PET-OMat-S (machine-learned potential) gives GeSb$_2$Se$_2$Te$_2$ (#166) ((0001) in-plane biaxial strain of -3%) an energy difference ΔE with respect to the unstrained lattice of 12.27 meV/atom and an average in-plane stress (tensile positive) of -1.947 GPa.
PBE predicts that IrIn$_2$ (#70) ((010) in-plane biaxial strain of -0.8%) has a V/N of 20 Å³/atom.
PET-OMat-S (machine-learned potential) predicts that Pb$_3$Cd$_3$S$_2$Se$_4$ (#99) ((110) in-plane biaxial strain of -1.6%) has a V/N of 26 Å³/atom.
PBEsol gives CsKNiF$_6$ (#216) a V/N of 17 Å³/atom.
PBE gives Li$_6$SiWTe$_8$ (#111) ((001) in-plane biaxial strain of +0.8%) a unit-cell parameter a of 6.724 Å, a lattice constant c of 13.10 Å, a density ρ of 3.573 g/cm³, a mean nearest-neighbor separation of 2.637 Å, a shortest Te–neighbor distance in the first coordination shell of 2.551 Å and a d$_{max}$ from Te to its first coordination shell of 2.866 Å.
PBE predicts that Fe$_2$CoMn (#160) (at the lattice parameters of Fe$_2$CoPt) has a net magnetic moment μ of 2.5 Bohr magnetons per atom.
PBE gives CoNiCu (#156) (-2.4% uniaxial strain parallel to [11$\bar{2}$0]) a V/N of 11 Å³/atom.
LDA gives TaIr$_3$ (#221) (at the lattice parameters of HfIr$_3$) a density of states within about 0.2 eV of the Fermi energy of 0.371 states/eV per atom and an avg. Fermi velocity v$_F$ of 6.127 10⁵ m/s.